First-principles data

gaseous BMe2(CH2Ph), name: (benzyl)dimethylborane by ωB97M-V//ωB97X-D3(BJ) => IE_v 8.51 eV, adiabatic IP 8.23 eV
gaseous GeF4(NH3), name: amminetetrafluorogermanium by CCSD(T)//ωB97X-D3(BJ) (remark: not checked against measurements) => IE_v 13.51 eV, adiabatic ionization energy (AIE) with the cation as a loose complex of fragments 10.39 eV, adiabatic electron affinity (anion is a weakly bound complex of fragments) 0.84 eV, VDE (anion optimizes to a loose complex of fragments) 3.93 eV
gaseous YEt2(OH), name: diethyl(hydroxo)yttrium by r2SCAN-D4//ωB97X-D3(BJ) (remark: not checked against measurements) => IE_v 7.30 eV, adiabatic IE with rearrangement upon ionization 6.77 eV, adiabatic electron affinity (rearranged anion) 0.46 eV, vertical detachment energy of the rearranged anion 0.79 eV
gaseous TiCl3(hmds), name: (bis(trimethylsilyl)amido)trichlorotitanium by PBE0-D3(BJ)//ωB97X-D3(BJ) (remark: not checked against measurements) => IE_v 9.13 eV, adiabatic IP 8.65 eV, electron affinity at the fixed neutral geometry 1.63 eV, EA_adiab 2.36 eV, vertical photodetachment energy of the anion 2.90 eV
gaseous GeMe3(dmp), name: (3-dimethylaminopropyl)trimethylgermane by ωB97M-V//ωB97X-D3(BJ) (remark: not checked against measurements) => IE_v 8.21 eV, adiabatic IE with rearrangement upon ionization 7.24 eV
gaseous Co(CF3)(CO)3, name: tricarbonyl(trifluoromethyl)cobalt by B2GP-PLYP-D3(BJ)//ωB97X-D3(BJ) (remark: not checked against measurements; the double hybrid and the other functionals disagree; a ground state's spin is unsure) => IE_v 9.20 eV
gaseous NiCl2(NCMe), name: (acetonitrile)dichloronickel by CCSD(T)//ωB97X-D3(BJ) (remark: not checked against measurements) => IE_v 9.92 eV, adiabatic IP 9.59 eV, electron affinity at the fixed neutral geometry 1.98 eV, VDE (anion optimizes to a loose complex of fragments) 3.66 eV
gaseous VPhCl3, name: trichloro(phenyl)vanadium by PBE0-D3(BJ)//ωB97X-D3(BJ) (remark: not checked against measurements) => IE_v 8.51 eV, adiabatic IP 8.30 eV, electron affinity at the fixed neutral geometry 3.00 eV, EA_adiab 3.43 eV, vertical photodetachment energy of the anion 3.80 eV
gaseous NbCl5(PMe3), name: pentachloro(trimethylphosphine)niobium by PBE0-D3(BJ)//ωB97X-D3(BJ) (remark: not checked against measurements) => IE_v 9.31 eV, adiabatic IP 8.58 eV, electron affinity at the fixed neutral geometry 2.38 eV, EA_adiab 2.75 eV, vertical photodetachment energy of the anion 2.99 eV
gaseous BMe3(NHMe2), name: (dimethylamine)trimethylboron by B2GP-PLYP-D3(BJ)//ωB97X-D3(BJ) (remark: not checked against measurements) => IE_v 9.37 eV, adiabatic IP 8.12 eV
gaseous IrCp(NCMe), name: (acetonitrile)(cyclopentadienyl)iridium by ωB97M-V//ωB97X-D3(BJ) (remark: not checked against measurements) => IE_v 7.74 eV, adiabatic IE with rearrangement upon ionization 6.78 eV, electron affinity at the fixed neutral geometry 0.21 eV, vertical photodetachment energy of the anion 0.84 eV
gaseous Ge(OH)(iPr-amd), name: (N,N'-diisopropylacetamidinato)(hydroxo)germanium by PBE0-D3(BJ)//ωB97X-D3(BJ) (remark: not checked against measurements) => IE_v 7.68 eV, adiabatic IP 7.19 eV
gaseous Mo(acac)3, name: tris(acetylacetonato)molybdenum by PBE0-D3(BJ)//ωB97X-D3(BJ) (remark: not checked against measurements) => IE_v 6.28 eV, adiabatic IP 5.67 eV, vertical photodetachment energy of the anion 0.84 eV
gaseous ZrCl3(NSi2H6), name: trichloro(disilylamido)zirconium by CCSD(T)//ωB97X-D3(BJ) (remark: not checked against measurements) => IE_v 10.43 eV, adiabatic IP 9.63 eV, electron affinity at the fixed neutral geometry 0.63 eV, EA_adiab 1.34 eV, vertical photodetachment energy of the anion 2.00 eV
gaseous MoCl6, name: molybdenum hexachloride by CCSD(T)//ωB97X-D3(BJ) (remark: not checked against measurements) => IE_v 10.95 eV
gaseous CrCp(CO)2(NO), name: dicarbonyl(cyclopentadienyl)(nitrosyl)chromium by ωB97M-V//ωB97X-D3(BJ) (remark: not checked against measurements; the double hybrid and the other functionals disagree; spin-contaminated) => IE_v 7.48 eV, adiabatic IP 7.04 eV, EA_adiab 0.78 eV
gaseous LaH(tBu)2, name: bis(tert-butyl)hydridolanthanum by ωB97M-V//ωB97X-D3(BJ) (remark: not checked against measurements) => IE_v 7.02 eV, adiabatic IP 6.14 eV, electron affinity at the fixed neutral geometry 0.19 eV, adiabatic electron affinity (rearranged anion) 0.44 eV, vertical detachment energy of the rearranged anion 0.54 eV
gaseous Ti(OtBu)4, name: tetrakis(tert-butoxo)titanium by PBE0-D3(BJ)//ωB97X-D3(BJ) (remark: not checked against measurements) => IE_v 8.57 eV, adiabatic IP 8.15 eV, EA_adiab 0.42 eV, vertical photodetachment energy of the anion 1.17 eV
gaseous Nb(iPr)F4, name: tetrafluoro(isopropyl)niobium by ωB97M-V//ωB97X-D3(BJ) (remark: not checked against measurements) => IE_v 10.23 eV, adiabatic IP 8.99 eV, electron affinity at the fixed neutral geometry 1.01 eV, EA_adiab 1.67 eV, vertical photodetachment energy of the anion 2.19 eV
gaseous Zr(NCO)(OMe)3, name: (isocyanato)trimethoxozirconium by r2SCAN-D4//ωB97X-D3(BJ) (remark: not checked against measurements; this method's vertical and adiabatic electronic energies are in an impossible order, so at least one is poor) => IE_v 9.02 eV, adiabatic IP 9.10 eV
gaseous NbCl5(NMe3), name: pentachloro(trimethylamine)niobium by B2GP-PLYP-D3(BJ)//ωB97X-D3(BJ) (remark: not checked against measurements) => IE_v 10.35 eV, adiabatic ionization energy (AIE) with the cation as a loose complex of fragments 8.34 eV, electron affinity at the fixed neutral geometry 2.36 eV, EA_adiab 2.76 eV, vertical photodetachment energy of the anion 2.93 eV
gaseous VCpF, name: (cyclopentadienyl)fluorovanadium by r2SCAN-D4//ωB97X-D3(BJ) (remark: not checked against measurements) => IE_v 7.41 eV, adiabatic IP 7.24 eV
gaseous Pt(CO)3(CNMe), name: tricarbonyl(methyl isocyanide)platinum by PBE0-D3(BJ)//ωB97X-D3(BJ) (remark: not checked against measurements) => IE_v 8.31 eV, adiabatic IP 7.36 eV, adiabatic electron affinity (anion is a weakly bound complex of fragments) 0.93 eV, VDE (anion optimizes to a loose complex of fragments) 1.91 eV
gaseous MnCp(CO)(OH2), name: aqua(carbonyl)(cyclopentadienyl)manganese by B2GP-PLYP-D3(BJ)//ωB97X-D3(BJ) (remark: not checked against measurements; a ground state's spin is unsure; spin-contaminated) => IE_v 5.76 eV, adiabatic IP 5.18 eV, electron affinity at the fixed neutral geometry 0.11 eV, adiabatic electron affinity (anion is a weakly bound complex of fragments) 0.64 eV